Calculated properties

| compound | space group | system | functional | remark | isotropic ¹H hyperfine coupling a [MHz] | axial ¹H hyperfine coupling b (A∥ = a + 2b) [MHz] | net spin on the atom (in its Voronoi cell) [electrons] |
|---|---|---|---|---|---|---|---|
| zircon-type hafnium silicate | - | pair made of a H interstitial and an Al-for-Si substitution, charge +1, spin 1/2, about C1 symmetry, nucleus: H with 1 O at 0.98 Å and 1 Hf at 2.51 Å, part of the defect, 2.52 Å from the atom with the most spin | PBEsol on HSE06 geometries | - | 0.89 | 2.00 | 0.001 |
| polar orthorhombic hafnium oxide | Pca21, No. 29 | pair made of a H interstitial and a Ta-for-Hf substitution, charge -1, spin 1/2, about C1 symmetry, nucleus: H with 1 Ta at 1.82 Å and 2 Hf at 2.02 to 2.44 Å, part of the defect, 1.82 Å from the atom with the most spin | r2SCAN on HSE06 geometries | the electron may be partly the host's own | -23.6 | 7.49 | 0.047 |